Computed values

compound  symmetry  system  theory  remark  calculated E_LUMO − E_HOMO [eV]
Nb2AsP  C2  Ti substituting for Nb (site 3 of 5), 1 in 16  GGA-PBEsol  doubtful  0.000